Calculated properties

Formula, Space group, System, Method, Remark, Defect formation energy [eV]
Si3CGe2, Cm, "neutral Si vacancy (site 3 of 3), 36-atom cell, from the pure elements", DFT (LDA), doubtful: it includes the strain energy of another functional's geometry, 3.17